DFT results

bare wurtzite ZnO(10-10), reaction ZrCl4 → ZrCl3* + Cl* (dissociative adsorption), 1.34 nm² cell | r²SCAN+rVV10 (remark: this method missed its lab check on barriers) | activation energy from the adsorbed state 0.40 eV | relative energy of the TS (separated reactants = 0) -3.77 eV | E$_{a}$,rev 0.08 eV
hexagonal La2O3 [P-3m1], Ni on La's site, charge -1, spin 1, about C3v symmetry, nucleus: O with 1 Ni at 2.00 Å and 3 La at 2.33 Å, 2.0 Å from the atom with the most spin | DFT-HSE06 | a$_{iso}$(¹⁷O) -18.0 MHz | anisotropic ¹⁷O hyperfine coupling constant b (A∥ = a + 2b) -6.42 MHz | ¹⁷O quadrupole coupling constant -3.15 MHz | EFG asymmetry parameter η 0.00 | N↑ − N↓ in the atom's Voronoi cell 0.069 electrons | N$_{s}$↑ − N$_{s}$↓ in the atom's PAW sphere 0.004 electrons
AlSb (110) surface, otherwise clean, reaction CH3* + H* → CH4(g) (recombinative desorption) at two bonded surface atoms (Al-CH3 and Sb-H), lateral cell area of 1.61 nm² | transition-state theory on rev-vdW-DF2//r²SCAN+rVV10 (remark: r2SCAN+rVV10 missed its lab check on barriers) | log10[k(400 °C)/s⁻¹] 4.4 | log10[k(550 °C)/s⁻¹] 5.9 | log10[k(700 °C)/s⁻¹] 7.0
the reaction cyclo[CCHCHCHCH]* → CHCHCHCHC* on Al/Cu-terminated η2-CuAl(001) (axes b < c < a) | harmonic transition-state theory on RPBE//rev-vdW-DF2 | log10 of the forward rate constant in s⁻¹ at 200 °C -14.5 | log10 of the forward rate constant in s⁻¹ at 300 °C -9.7 | log10 of the forward rate constant in s⁻¹ at 400 °C -6.4 | log10(k_−1/s⁻¹), reverse step, T = 300 °C -2.3